Calculated properties

Q: What does binary-encounter-Bethe (BEB) theory on G0W0 levels//ωB97X-D3(BJ) give for gaseous Zn(OEt) (name: ethoxozinc) (remark: this method missed its lab check)?
A: The peak total electron-impact ionization cross section is 11.0 Å².

Task: estimate the binary-encounter-Bethe (BEB) theory on Hartree-Fock orbitals with an ωB97M-V threshold result for gaseous IF4 (name: iodine tetrafluoride) (remark: this method missed its lab check).
Answer: peak total electron-impact ionization cross section 7.17 Å²

Task: estimate the binary-encounter-Bethe (BEB) theory on Hartree-Fock orbitals with an ωB97M-V threshold result for gaseous InMe2(OCH2CF3) (name: dimethyl(2,2,2-trifluoroethoxo)indium) (remark: this method missed its lab check).
Answer: peak total electron-impact ionization cross section 17.2 Å²

Task: estimate the binary-encounter-Bethe (BEB) theory on G0W0 levels//ωB97X-D3(BJ) result for gaseous B(NCO)3 (name: tris(isocyanato)borane) (remark: this method missed its lab check).
Answer: peak total electron-impact ionization cross section 14.8 Å²

Task: estimate the binary-encounter-Bethe (BEB) theory on G0W0 levels//ωB97X-D3(BJ) result for gaseous Zn(OSiMe3)2 (name: bis(trimethylsiloxo)zinc) (remark: this method missed its lab check).
Answer: peak total electron-impact ionization cross section 31.2 Å²

Task: estimate the binary-encounter-Bethe (BEB) theory on G0W0 levels//ωB97X-D3(BJ) result for gaseous Ir(O2CH)3 (name: tris(formato)iridium) (remark: not checked against measurements).
Answer: peak total electron-impact ionization cross section 21.8 Å² and electron energy at the peak of the ionization cross section 90 eV

Q: What does binary-encounter-Bethe (BEB) theory on G0W0 levels//ωB97X-D3(BJ) give for gaseous RhBr3 (name: rhodium tribromide) (remark: not checked against measurements; a ground state's spin is unsure)?
A: The peak total electron-impact ionization cross section is 18.6 Å² and the electron energy at the peak of the ionization cross section is 66 eV.

Task: estimate the binary-encounter-Bethe (BEB) theory on G0W0 levels//ωB97X-D3(BJ) result for gaseous MoCpBr (name: bromo(cyclopentadienyl)molybdenum) (remark: not checked against measurements).
Answer: peak total electron-impact ionization cross section 22.9 Å² and electron energy at the peak of the ionization cross section 66 eV

Task: estimate the binary-encounter-Bethe (BEB) theory on Hartree-Fock orbitals with an ωB97M-V threshold result for gaseous AlH2Cl (name: chlorodihydridoaluminium) (remark: this method missed its lab check).
Answer: peak total electron-impact ionization cross section 6.98 Å²

Q: What does binary-encounter-Bethe (BEB) theory on G0W0 levels//ωB97X-D3(BJ) give for gaseous Hf(OEt)2 (name: diethoxohafnium) (remark: not checked against measurements)?
A: The peak total electron-impact ionization cross section is 21.1 Å² and the electron energy at the peak of the ionization cross section is 71 eV.

Task: estimate the binary-encounter-Bethe (BEB) theory on Hartree-Fock orbitals with an ωB97M-V threshold result for gaseous InCl2(OCH2CF3) (name: dichloro(2,2,2-trifluoroethoxo)indium) (remark: this method missed its lab check).
Answer: peak total electron-impact ionization cross section 16.4 Å²

Q: What does binary-encounter-Bethe (BEB) theory on G0W0 levels//ωB97X-D3(BJ) give for gaseous GeMe3(OtBu) (name: (tert-butoxy)trimethylgermane) (remark: this method missed its lab check)?
A: The peak total electron-impact ionization cross section is 26.8 Å².

Q: What does binary-encounter-Bethe (BEB) theory on G0W0 levels//ωB97X-D3(BJ) give for gaseous CNMe (name: methyl isocyanide) (remark: this method missed its lab check)?
A: The peak total electron-impact ionization cross section is 6.25 Å².

Q: What does binary-encounter-Bethe (BEB) theory on G0W0 levels//ωB97X-D3(BJ) give for gaseous LaH3 (name: lanthanum trihydride) (remark: not checked against measurements)?
A: The peak total electron-impact ionization cross section is 8.70 Å² and the electron energy at the peak of the ionization cross section is 52 eV.

Q: What does binary-encounter-Bethe (BEB) theory on G0W0 levels//ωB97X-D3(BJ) give for gaseous AuBr (name: gold monobromide) (remark: not checked against measurements)?
A: The peak total electron-impact ionization cross section is 11.1 Å² and the electron energy at the peak of the ionization cross section is 67 eV.

Q: What does binary-encounter-Bethe (BEB) theory on G0W0 levels//ωB97X-D3(BJ) give for gaseous Y(SH) (name: (sulfanyl)yttrium) (remark: not checked against measurements)?
A: The peak total electron-impact ionization cross section is 11.4 Å² and the electron energy at the peak of the ionization cross section is 48 eV.

Task: estimate the binary-encounter-Bethe (BEB) theory on Hartree-Fock orbitals with an ωB97M-V threshold result for gaseous Si(SiMe3)Cl3 (name: trichloro(trimethylsilyl)silane) (remark: this method missed its lab check).
Answer: peak total electron-impact ionization cross section 23.1 Å²

Q: What does binary-encounter-Bethe (BEB) theory on Hartree-Fock orbitals with an ωB97M-V threshold give for gaseous SiI(NMe2) (name: (dimethylamido)iodosilicon) (remark: this method missed its lab check)?
A: The peak total electron-impact ionization cross section is 16.1 Å².

Task: estimate the binary-encounter-Bethe (BEB) theory on G0W0 levels//ωB97X-D3(BJ) result for gaseous Ni(MeCp) (name: (methylcyclopentadienyl)nickel) (remark: not checked against measurements).
Answer: peak total electron-impact ionization cross section 19.9 Å² and electron energy at the peak of the ionization cross section 80 eV

Q: What does binary-encounter-Bethe (BEB) theory on G0W0 levels//ωB97X-D3(BJ) give for gaseous Hf(MeCp) (name: (methylcyclopentadienyl)hafnium) (remark: not checked against measurements)?
A: The peak total electron-impact ionization cross section is 22.0 Å² and the electron energy at the peak of the ionization cross section is 62 eV.

Task: estimate the binary-encounter-Bethe (BEB) theory on Hartree-Fock orbitals with an ωB97M-V threshold result for gaseous CClBrI (name: bromochloroiodomethyl radical) (remark: this method missed its lab check).
Answer: peak total electron-impact ionization cross section 13.6 Å²

Q: What does binary-encounter-Bethe (BEB) theory on G0W0 levels//ωB97X-D3(BJ) give for gaseous MoO2ClI (name: chloroiododioxomolybdenum) (remark: not checked against measurements)?
A: The peak total electron-impact ionization cross section is 15.2 Å² and the electron energy at the peak of the ionization cross section is 74 eV.

Task: estimate the binary-encounter-Bethe (BEB) theory on G0W0 levels//ωB97X-D3(BJ) result for gaseous Mo(NtBu)2H (name: bis(tert-butylimido)hydridomolybdenum) (remark: not checked against measurements).
Answer: peak total electron-impact ionization cross section 34.5 Å² and electron energy at the peak of the ionization cross section 72 eV

Task: estimate the binary-encounter-Bethe (BEB) theory on G0W0 levels//ωB97X-D3(BJ) result for gaseous TiCl3(OtBu) (name: (tert-butoxo)trichlorotitanium) (remark: not checked against measurements).
Answer: peak total electron-impact ionization cross section 26.2 Å² and electron energy at the peak of the ionization cross section 74 eV